- TiSe [P6_3/mmc], -1% [0001] uniaxial strain: HSE06 DOS within ~0.2 eV of EF 0.377 states/eV per atom, average band velocity magnitude at EF 2.901 10⁵ m/s, strain-induced change in total energy 1.294 meV per atom, uniaxial stress (tension positive) -2.205 GPa
- Sc2Pd2Zn [Immm], at the lattice parameters of Sc2Ni2Zn: optB88-vdW DOS within ~0.2 eV of EF 0.669 states/eV per atom
- δ′-NbN, +1.5% [1-100] uniaxial strain, lateral dimensions fixed: PBEsol DOS within ~0.2 eV of EF 0.213 states/eV per atom, average band velocity magnitude at EF 4.701 10⁵ m/s, strain-induced change in total energy 4.465 meV per atom, uniaxial stress (tension positive) 8.909 GPa
- YZrSb2 [R-3m]: r2SCAN DOS within ~0.2 eV of EF 0.528 states/eV per atom, average band velocity magnitude at EF 4.895 10⁵ m/s
- TaNbMn2 [P4/mmm], on the lattice of HfNbMn2: r²SCAN+rVV10 DOS within ~0.2 eV of EF 0.265 states/eV per atom
- CoAl3 [P4/mmm], at the lattice parameters of TiAl3: HSE06 DOS within ~0.2 eV of EF 0.269 states/eV per atom, average band velocity magnitude at EF 9.313 10⁵ m/s
- Zr2FeIn [P4/mmm]: optB86b-vdW DOS within ~0.2 eV of EF 0.805 states/eV per atom, degree of spin polarisation around EF 26.22 %, highest spin moment of any atom 1.038 Bohr magnetons
- Ir2PtNi [I-4m2], (001) biaxial strain, ε = -0.75%: r2SCAN DOS within ~0.2 eV of EF 1.108 states/eV per atom, average band velocity magnitude at EF 3.575 10⁵ m/s, strain-induced change in total energy 2.326 meV per atom, average in-plane stress (σxx + σyy)/2 (tensile > 0) -3.886 GPa
- hR24-WB3 [R-3m]: r2SCAN DOS within ~0.2 eV of EF 0.098 states/eV per atom, isotropic shear modulus μ (Hill approximation) 251.9 GPa, E_VRH 590.5 GPa, second-order elastic constant C11 665.5 GPa, second-order elastic constant C12 102.9 GPa, second-order elastic constant C13 175.2 GPa
- Ti4C2SiSn [P-6m2]: r²SCAN-L DOS within ~0.2 eV of EF 0.421 states/eV per atom
- L10 NiFe [P4/mmm], strained +1.2% in shear between [001] and [100]: LDA DOS within ~0.2 eV of EF 0.743 states/eV per atom, average band velocity magnitude at EF 3.890 10⁵ m/s, degree of spin polarisation around EF -3.99 %, highest spin moment of any atom 2.305 Bohr magnetons, strain-induced change in total energy 0.747 meV per atom, τ 1.945 GPa; vs measured: unstrained Fe0.5Ni0.5 (alloy, Fm-3m): ordered moment 2.54 μB (single crystal, for Fe, 300 K, disordered, neutron scattering)
- Si5Ge3Sn2 [R3m], at 2 GPa: r2SCAN DOS within ~0.2 eV of EF 0.052 states/eV per atom
- Zr3N [R-3c]: LDA DOS within ~0.2 eV of EF 0.827 states/eV per atom
- Hf2ZrMoC4 [Pmmm]: r2SCAN (remark: doubtful: the average over energy may be far from the value at the Fermi level itself, and can even change the other way) DOS within ~0.2 eV of EF 0.352 states/eV per atom
- CoSc3N [Pm-3m]: r2SCAN (remark: doubtful) DOS within ~0.2 eV of EF 0.878 states/eV per atom
- Nb3FeRh2 [P4/mmm]: optB88-vdW DOS within ~0.2 eV of EF 1.026 states/eV per atom, degree of spin polarisation around EF -1.24 %, highest spin moment of any atom 0.421 Bohr magnetons
- Hg4SSeTe2 [R3m], on the lattice of Cd4SSeTe2: r²SCAN+SOC DOS within ~0.2 eV of EF 0.033 states/eV per atom
- AlZn3 [Pm-3m], at the lattice parameters of AlPd3: PBEsol DOS within ~0.2 eV of EF 0.291 states/eV per atom, average band velocity magnitude at EF 13.51 10⁵ m/s
- Pb2CuZnO4 [P4/mmm]: OFR2 DOS within ~0.2 eV of EF 0.106 states/eV per atom
- Ag2Au2SnSb [P4mm]: LDA DOS within ~0.2 eV of EF 0.307 states/eV per atom
- PdNi2InSb [P3m1], P = 10 GPa: r²SCAN+rVV10 DOS within ~0.2 eV of EF 0.463 states/eV per atom
- ordered Hf0.5Ti0.5C [Pmmn]: SG4 DOS within ~0.2 eV of EF 0.149 states/eV per atom
- alpha′-CoFe, (111) biaxial strain, ε = -1%: HSE06 DOS within ~0.2 eV of EF 0.132 states/eV per atom, degree of spin polarisation around EF 71.42 %, highest spin moment of any atom 3.326 Bohr magnetons, strain-induced change in total energy 2.859 meV per atom, average in-plane stress (σxx + σyy)/2 (tensile > 0) -4.089 GPa; vs measured: unstrained CoFe (Pm-3m): ordered moment 2.9 μB (for Fe, ordered alloy, neutron diffraction and magnetometer)
- HfTiHg [P4/nmm]: HSE06 DOS within ~0.2 eV of EF 0.648 states/eV per atom
- LaOsSi3 [I4mm], -1% biaxial strain in the (001) plane: r2SCAN DOS within ~0.2 eV of EF 0.352 states/eV per atom, strain-induced change in total energy 2.477 meV per atom, average in-plane stress (σxx + σyy)/2 (tensile > 0) -2.244 GPa
- In2B3As2Sb3 [Imm2]: r2SCAN DOS within ~0.2 eV of EF 0.129 states/eV per atom
- TiAu2 [I4/mmm]: r2SCAN DOS within ~0.2 eV of EF 0.454 states/eV per atom, average band velocity magnitude at EF 3.344 10⁵ m/s, degree of spin polarisation around EF 44.19 %, highest spin moment of any atom 0.484 Bohr magnetons
- CaAg3Ge [P4mm], at the lattice parameters of CaPd3Ge: WC DOS within ~0.2 eV of EF 0.451 states/eV per atom
- Zr3NbCN3 [Amm2]: r²SCAN+SOC DOS within ~0.2 eV of EF 0.316 states/eV per atom
- Ba4ZnCd [Cmmm], -4.5% biaxial strain in the (001) plane: vdW-DF3-opt1 DOS within ~0.2 eV of EF 1.063 states/eV per atom, strain-induced change in total energy 19.98 meV per atom, average in-plane stress (σxx + σyy)/2 (tensile > 0) -1.851 GPa
- Rh2CuV [Fm-3m], on the lattice of Rh2CuPb: HSE06 DOS within ~0.2 eV of EF 0.314 states/eV per atom, average band velocity magnitude at EF 3.497 10⁵ m/s
- ordered InP0.2As0.4Sb0.4 [C2/m], strained +4.5% in shear between [001] and [010]: MS-PBEl DOS within ~0.2 eV of EF 0.490 states/eV per atom